DFT results

At the HSE03 level, Ne (Fm-3m) shows a CBM effective mass of 0.77 mₑ. In the lab, Ne (solid, Fm-3m) shows an electron mass of 0.5 m_e (from Wannier series of methyl iodide impurity, impurity absorption spectra).
At the HISS level, PuOI (P4/nmm) shows a total magnetic moment per atom of 1.7 μB per atom.
According to vdW-DF2, CoAsO4 (C2/m) has a relative energy vs. the P2/m polymorph of -0.45 meV per atom.
According to r²SCAN, SrTa4O11 (P6322) (-1% uniaxial strain along [1-100]) has a calculated band-gap energy of 4.0 eV.
At the r²SCAN level, Sr2Ca3Ir2 (C2/m) shows a calculated density of 5.508 g/cm^3, a mean distance to the closest neighbouring atom of 2.975 angstrom, a cell length a of 11.98 angstrom, a unit-cell edge length b of 4.283 angstrom, a unit-cell edge length c of 8.640 angstrom and a conventional unit-cell parameter β of 112.4 degrees.
At the HSE06+BSE level, Xe (P63/mmc) (under 4 GPa pressure) shows an index of refraction at 589 nm (excitons included) of 1.876. When Xe (solid, Fm-3m) at ambient pressure is measured, the refractive index is 1.485 (at 589 nm, 80 K).
According to GW (G₀W₀@PBE), K2SrZn2S4 (C2/m) has a calculated band-gap energy of 3.6 eV.
According to GGA-PBEsol, Mo7Co6 (R-3m) ([1-100] axis strained uniaxially by +3%) has a mean density of states in a window of roughly ±0.4 eV centred on E_F of 1.054 states/eV per atom, an energy relative to the unstrained structure of 10.85 meV per atom and a longitudinal stress in uniaxial tension (+) or compression (−) of 9.222 GPa.
According to r²SCAN, SnGePb4 (P-3m1) (at 2 GPa) has a calculated band-gap energy of 0.0 eV.
At the GGA-PBEsol level, InSb (Cmcm) (under 1 GPa pressure) shows a mean density of states in a window of roughly ±0.4 eV centred on E_F of 0.374 states/eV per atom.
According to MS2, CdI2-type HfSe2 (remark: doubtful: it includes the strain energy of another functional's geometry) has a ΔE_f of -1.4 eV/atom.
According to PET-OMat-S (machine-learned potential), L12 LaSn3 (Pm-3m) has a max. Γ phonon freq. (computed cell) of 133.7 1/cm.